DFT results

hexagonal K3P(10-10)/cubic InP(110) stack; r2SCAN+rVV10; ideal work of separation (W_sep): 0.742 J m-2; d_min (film–substrate): 2.55 angstrom; interfacial dipole energy: -1.96 eV